Calculated properties

| Compound | Symmetry | Theory | Mean density of states in a window of roughly ±0.4 eV centred on E$_{F}$ [states/eV per atom] |
|---|---|---|---|
| Ru$_{5}$Pt$_{3}$ | P-6m2 | DFT-LDA | 1.056 |